Crystal  System  Method  Remark  Result
hydroxylated wz-ZnO(0001) (5.6 μ-OH nm⁻²)  C atom (in CH4GaO; bonded to 3 H and Ga) of the adsorbed product of the step O-GaMe2* + H2O → O-GaMe(OH)* + CH4 (earlier: GaMe3 binds at O-H and loses Me as CH4), coverage 0.92 per nm²  r²SCAN+rVV10  the slab has an unscreened polarization field; the product may have lower forms  r(C-H) 1.09 angstrom; r(C-Ga) 1.95 angstrom; perpendicular height above the outermost heavy atom of the adsorbate-free substrate 3.2 angstrom
buckled-dimer Si0.5Ge0.5(100)p(2×2) surface without adsorbates  C atom (in C4H10Ga; bonded to 3 H and C; one of 2 alike) of reacted GaEt3 (split into C4H10Ga (on Ge) and C2H5 (on Si)), coverage 0.82 per nm²  r²SCAN+rVV10  one random arrangement of the alloy; other products may be lower  r(C-H) 1.09 angstrom; C–C bond length 1.53 angstrom; perpendicular height above the outermost heavy atom of the adsorbate-free substrate 1.9 angstrom
hydroxyl-terminated α-Al2O3(0001) at a bridging OH coverage of 15.3 nm⁻²  C atom (in C4H10AlO; bonded to 3 H and Al) of the adsorbed product of the step O-H* + AlMe2(OiPr) → O-AlMe(OiPr)* + CH4, coverage 0.73 per nm²  r²SCAN+rVV10  the product may have lower forms  r(C-H) 1.10 angstrom
Si(100)-(2×1):H with H–Si–Si–H dimers  C atom (in C5H5Ni; bonded to H, 2 C and Ni; one of 5 alike) of the adsorbed product of the step Si-H* + NiCp2 → Si-Ni(C5H5)* + CpH, coverage 0.85 per nm²  r²SCAN+rVV10  the product may have lower forms  r(C-H) 1.08 angstrom; C-C bond length (min) 1.42 angstrom; longest C–C bond 1.43 angstrom; r(C-Ni) 2.12 angstrom; perpendicular height above the outermost heavy atom of the adsorbate-free substrate 2.6 angstrom
β-Si3N4(0001) with 6.0 NH2 and 6.0 NH per nm²  C atom (in a molecule with no bond to the surface; bonded to 2 H, C and Si) of intact adsorbed Si(nPr)(OMe)3, coverage 0.67 per nm²  r²SCAN+rVV10  -  r(C-H) 1.10 angstrom; C–C bond length 1.53 angstrom; r(C-Si) 1.85 angstrom; perpendicular height above the outermost heavy atom of the adsorbate-free substrate 2.9 angstrom
OH-terminated MgO(111) with a bridging OH density of 13.1 nm⁻²  C atom (in C5H7O2, which has no bond to the surface; bonded to 3 H and C; one of 2 alike) of reacted acetylacetone (enol) (split into C5H7O2 (with no bond to the surface) and H (on O)), coverage 1.09 per nm²  r²SCAN+rVV10  other products may be lower  r(C-H) 1.09 angstrom; C–C bond length 1.51 angstrom; perpendicular height above the outermost heavy atom of the adsorbate-free substrate 3.8 angstrom
(101)-oriented α-cristobalite SiO2 with surface concentrations of 2.4 × 10¹⁴ OSi(CH3)3/cm² and 2.4 × 10¹⁴ OH/cm²  C atom (in a molecule with no bond to the surface; bonded to H, O and C) of intact adsorbed benzaldehyde, coverage 0.61 per nm²  r²SCAN+rVV10  one of several forms of this termination; at best metastable, as a reacted form is lower  r(C-H) 1.10 angstrom; r(C-O) 1.22 angstrom; C–C bond length 1.46 angstrom; perpendicular height above the outermost heavy atom of the adsorbate-free substrate -1.2 angstrom
surface-hydroxylated bixbyite-structured In2O3(111) bearing 3.4 bridge-bonded OH per nm²  C atom (in C2H6GaO; bonded to 2 H, C and Ga) of the adsorbed product of the step O-GaEt2* + H2O → O-GaEt(OH)* + C2H6 (earlier: GaEt3 binds at O-H and loses Et as C2H6), coverage 0.56 per nm²  r²SCAN+rVV10  the product may have lower forms  r(C-H) 1.09 angstrom; C–C bond length 1.53 angstrom; r(C-Ga) 1.95 angstrom; perpendicular height above the outermost heavy atom of the adsorbate-free substrate 2.5 angstrom
bare cubic TaN(100), distorted  C atom (bonded to H and 2 C; C-C 1.40 to 1.46 Å) of intact adsorbed Pt(MeCp)Me3, coverage 0.65 per nm²  r²SCAN+rVV10  the thin slab distorts; the surface is metastable, as it has a lower form; partly dissociated, with a bond stretched by over 18%  r(C-H) 1.08 angstrom; perpendicular height above the outermost heavy atom of the adsorbate-free substrate 2.5 angstrom
hydroxylated m-ZrO2(-111) slab with 4.5 bridge-bonded OH per nm² of surface  C atom (bonded to 3 H and N; the lower in binding energy of 2 such) of intact adsorbed 1,3-dimethylimidazol-2-ylidene, coverage 0.75 per nm²  r²SCAN+rVV10  a bond of the surface opens  r(C-H) 1.09 angstrom; r(C-N) 1.46 angstrom; perpendicular height above the outermost heavy atom of the adsorbate-free substrate 1.7 angstrom
adsorbate-free 4H-SiC(11-20) surface  C atom (bonded to H, N and C, and to C of the surface; one of 2 alike) of intact adsorbed pyridine, coverage 0.93 per nm²  r²SCAN+rVV10  -  r(C-H) 1.10 angstrom; r(C-N) 1.48 angstrom; C–C bond length 1.50 angstrom; distance from C to the surface C atom it is bonded to 1.61 angstrom; perpendicular height above the outermost heavy atom of the adsorbate-free substrate 1.2 angstrom
bare Co(0001)  C atom (in CH3; bonded to 3 H, and to 3 Co of the surface) of the adsorbed product of the step InMe3 → InMe2* + Me*, coverage 1.19 per nm²  r²SCAN+rVV10  the product may have lower forms  r(C-H) 1.11 angstrom; distance from C to the nearest surface Co atom 2.16 angstrom; maximum C–Co bond distance to the substrate 2.17 angstrom; perpendicular height above the outermost heavy atom of the adsorbate-free substrate 1.7 angstrom
hydroxylated monoclinic HfO2(-111) surface (2.3 terminal OH/nm², 2.3 bridging OH/nm²)  C atom (in C2H6In; bonded to 3 H and In; one of 2 alike) of the adsorbed product of the step O-H* + InMe3 → O-InMe2* + CH4, coverage 0.76 per nm²  r²SCAN+rVV10  the product may have lower forms  r(C-H) 1.09 angstrom; r(C-In) 2.15 angstrom; perpendicular height above the outermost heavy atom of the adsorbate-free substrate 2.1 angstrom